First-principles data

* monoclinic Al₅Cu₄Ru (space group Cm), neutral aluminum vacancy defect (next to 5 Al, 4 Cu and 2 Ru), 30-atom cell, μi = μi(pure element): HSE06 (remark: doubtful: it includes the strain energy of another functional's geometry) defect formation energy 2.3 eV